First-principles data

step in which adsorbed NH3 and adsorbed Cl react to give adsorbed NH2 and adsorbed HCl on Mo(110)
functional: harmonic transition-state theory on r2SCAN+rVV10//rev-vdW-DF2
remark: the same calculation in rev-vdW-DF2 missed its lab check on barriers; probably too high; only an estimate, as no saddle converged
log10 of the forward rate constant in s⁻¹ (200 °C, per site at unit coverages): -5.1
log10 of the forward rate constant in s⁻¹ (300 °C, per site at unit coverages): -1.8
log10 of the forward rate constant in s⁻¹ (400 °C, per site at unit coverages): 0.5
log10 of the backward rate constant in s⁻¹ (300 °C, per site at unit coverages): 11.9

step in which adsorbed CH3NC and adsorbed O react to give adsorbed CH2NC and adsorbed OH on Ru(0001)
functional: harmonic transition-state theory on optB88-vdW//rev-vdW-DF2
remark: the same calculation in rev-vdW-DF2 missed its lab check on barriers
log10 of the forward rate constant in s⁻¹ (200 °C, per site at unit coverages): -1.2
log10 of the forward rate constant in s⁻¹ (300 °C, per site at unit coverages): 1.1
log10 of the forward rate constant in s⁻¹ (400 °C, per site at unit coverages): 2.8
log10 of the backward rate constant in s⁻¹ (300 °C, per site at unit coverages): 7.6